Calculated properties

LaAgSb (space group No. 187) was studied in GGA-PBEsol, where its V/N equals 26 A^3/atom. La$_{2}$Rh$_{3}$Ge (space group No. 166) ((0001) plane strained biaxially by -3%) was studied in vdW-DF3-opt2, where its V/N equals 18 A^3/atom. Within sX-LDA, half-Heusler TiCoSb (space group No. 216) ([110] axis strained by -3%, remaining dimensions unchanged) is found to have a calculated VBM–CBM gap of 0.5 eV. Within HSE, In4Se3S2 (space group C2/m) is found to have a V/N of 25 A^3/atom. Sc$_{2}$AuIn (space group No. 123) was studied in SG4, where its lowest zone-center optical phonon frequency (negative if imaginary) equals 76.62 cm^-1. Within r²SCAN, ThCdNAs (space group No. 166) is found to have a calculated minimum direct energy gap of 0.926 eV. CaMg5Sb4 (space group P-3m1) (on the lattice of CaMg5As4) was studied in GGA-PBEsol (remark: doubtful: the gap is so narrow that the bands may be crossed or inverted), where its calculated VBM–CBM gap equals 0.1 eV. Al$_{3}$P$_{2}$As (space group No. 156) (uniaxial strain ε = +1.5% along [1$\bar{1}$00]) was studied in r²SCAN (remark: without LO-TO splitting), where its highest phonon wavenumber at q = 0 (without LO–TO splitting) equals 442 cm^-1. Within r²SCAN, LiScPtSn (space group F-43m) is found to have a ΔE$_{f}$ of -1.0 eV atom⁻¹. CdSnAsSb (space group No. 160) (uniaxial strain ε = +3% along [0001]) was studied in rSCAN, where its density of states within about 0.2 eV of the Fermi energy equals 0.050 states/eV per atom, its E$_{strain}$ equals 5.413 meV/atom and its uniaxial stress (+ tensile, − compressive) equals 1.853 GPa. Within GGA-PBEsol, AsAlNP (space group No. 17) is found to have a V/N of 16 A^3/atom. Hf$_{2}$ZrRuN$_{4}$ (space group No. 99) was studied in GGA-PBEsol, where its ΔE$_{f}$ equals -1.3 eV atom⁻¹. Within r²SCAN, ZnIn$_{4}$Sb$_{4}$S (space group No. 160) is found to have a calculated density of 5.349 g/cm^3, a mean nearest-neighbor separation of 2.699 Å, a lattice parameter a of 4.536 Å, a lattice constant c of 54.55 Å and a mean bond length between the Sb site and its 4 nearest neighbours of 2.792 Å. Within GGA-PBEsol, BaCuAs (space group No. 187) (in the unit cell of BaCuP) is found to have a lowest zone-center optical phonon frequency (negative if imaginary) of 109.9 cm^-1. WMoAgAl$_{9}$ (space group No. 149) was studied in GGA-PBEsol, where its density of states within about 0.4 eV of the Fermi energy equals 0.450 states/eV per atom, its Voigt–Reuss–Hill shear modulus equals 50.08 GPa, its Hill-averaged Young's modulus equals 133.2 GPa, its elastic stiffness constant C$_{11}$ equals 171.9 GPa, its elastic stiffness constant C$_{12}$ equals 126.9 GPa and its elastic stiffness constant C$_{13}$ equals 79.82 GPa. YNi2In4 (space group I4/mmm) was studied in AM05, where its density of states within about 0.2 eV of the Fermi energy equals 0.637 states/eV per atom. TaNiCuSi$_{2}$ (space group No. 119) was studied in HSE, where its density of states within about 0.2 eV of the Fermi energy equals 0.158 states/eV per atom, its Voigt–Reuss–Hill shear modulus equals 76.62 GPa, its Hill-averaged Young's modulus equals 203.9 GPa, its elastic stiffness constant C$_{11}$ equals 264.4 GPa, its elastic stiffness constant C$_{12}$ equals 184.4 GPa and its elastic stiffness constant C$_{13}$ equals 153.3 GPa. Ag$_{3}$Cl$_{2}$At (space group No. 44) was studied in DD-r2SCANH, where its calculated VBM–CBM gap equals 2.8 eV. Within optB88-vdW, PtTe (space group No. 160) is found to have a density of states within about 0.2 eV of the Fermi energy of 0.531 states/eV per atom. LaYCo (space group No. 71) (uniaxial strain ε = +0.8% along [100]) was studied in r2SCAN+rVV10, where its V/N equals 26 A^3/atom. Within PET-OMat-S (machine-learned potential), β-WB (remark: without LO-TO splitting) is found to have a highest phonon wavenumber at q = 0 (without LO–TO splitting) of 618 cm^-1. Ba$_{2}$CuAl (space group No. 160) was studied in rev-vdW-DF2, where its V/N equals 38 A^3/atom. Within DD-PBE0, gahnite (ZnAl$_{2}$O$_{4}$) ((001) plane strained biaxially by -1.5%) is found to have a calculated minimum direct energy gap of 7.271 eV. Within HSE, HgZnCdSe$_{3}$ (space group No. 9) is found to have a mean nearest-neighbour (NN) distance of zinc for a coordination number of 4 of 2.481 Å and a mean nearest-neighbour (NN) distance of cadmium for a coordination number of 4 of 2.654 Å. Ba$_{3}$LaO$_{4}$ (space group No. 12) was studied in GGA-PBEsol (remark: without LO-TO splitting), where its highest phonon wavenumber at q = 0 (without LO–TO splitting) equals 363 cm^-1. Ga$_{4}$BAs$_{4}$Sb (space group No. 160) was studied in r²SCAN, where its V/N equals 22 A^3/atom. Within LDA, Zn$_{3}$InGaO$_{6}$ (space group No. 160) is found to have a ΔE$_{f}$ of -1.9 eV atom⁻¹. PdTe$_{2}$ (space group No. 164) (uniaxial strain ε = -2% along [11$\bar{2}$0]) was studied in r²SCAN, where its density of states within about 0.2 eV of the Fermi energy equals 0.460 states/eV per atom, its mean Fermi velocity ⟨v$_{F}$⟩ equals 6.600 10⁵ m/s, its E$_{strain}$ equals 2.372 meV/atom and its uniaxial stress (+ tensile, − compressive) equals -1.604 GPa. CdZr$_{2}$Au$_{3}$ (space group No. 123) was studied in PET-OMAD-S (machine-learned potential), where its V/N equals 19 A^3/atom. Cd2Zn3SSe4 (space group R3m) (-4.5% biaxial strain in the (11-20) plane) was studied in Stillinger-Weber (force field), where its V/N equals 23 A^3/atom. TlF (space group No. 129) (under 2 GPa) was studied in rVV10, where its calculated VBM–CBM gap equals 2.6 eV. Within LDA, Cd$_{3}$Zn$_{2}$Te$_{5}$ (space group No. 44) is found to have a hole effective mass (harmonic mean over directions) of 0.171 m0.